Simulation summary

niobium tetrachloride (NbCl₄) in C2/m, no. 12 was studied in r2SCAN+D4, where its inter-chain binding energy per unit length equals 107 meV/Å.